PBEsol predicts that Ag_Ir in Mg3Ir3ZnGa2 in P-62m, No. 189 (on 1 of 9 sublattice sites) has a density of states within about 0.4 eV of the Fermi energy of 0.308 states/eV per atom.

r²SCAN gives a (110)-oriented TiVC surface in I-42d, No. 122 (slab thickness = 4.8 Å) (remark: doubtful: the cells may be in different spin or electronic states, so their differences needn't come from the stated change) a density of states within about 0.2 eV of the Fermi energy of 0.931 states/eV per atom.

PBEsol+DMFT gives neutral O_i in MnAl5 in P-62m, No. 189 (36-atom supercell) a largest long-lived d-shell local moment in the paramagnetic state of 1.136 Bohr magnetons and a maximum instantaneous local moment of a d shell of 2.341 Bohr magnetons.

r2SCAN+rVV10 predicts that Sb substituting for S in Pt4SSe6Te in P1 (1 in 4) has a cell parameter a of 3.765 Å, a cell parameter along the b axis of 6.521 Å, a c lattice constant of 11.12 Å, an average bond length at the dopant site (3 nearest neighbors) of 2.656 Å and an atomic volume change ΔΩ/Ω0 of 0.473 %.

HISS predicts that the (100) surface of BaPdO3 in C2/m (14.6 Å film) has a computed direct band gap of 4.249 eV.

EAM (force field) predicts that Au9Cu8Ag in C2/m (middle pair) has an energy of the pair relative to the two isolated defects of -0.039 eV.

r²SCAN predicts that Fe_Cu in Hf3Co2Cu in P4/mmm, No. 123 (on 1 of 4 sublattice sites) has a density of states within about 0.4 eV of the Fermi energy of 0.555 states/eV per atom, a spin polarization near the Fermi level of 24.92 %, a total magnetization of the cell of 6.805 Bohr magnetons and a highest spin magnetic moment among all atomic sites of 1.529 Bohr magnetons.

PBEsol gives Zr8CN2 in C2/m, No. 12 a volume per atom of 17.4 Å3/atom.